Calculated properties

monoclinic Ni2AuCuPb4 intermetallic (space group No. 10)
functional: SOGGA
density of electronic states g(E) within roughly 0.4 eV on either side of the Fermi level: 0.554 states/eV per atom

tetragonal hafnium iridium antimonide HfIrSb (space group No. 111)
functional: LDA
density of electronic states g(E) within roughly 0.4 eV on either side of the Fermi level: 0.316 states/eV per atom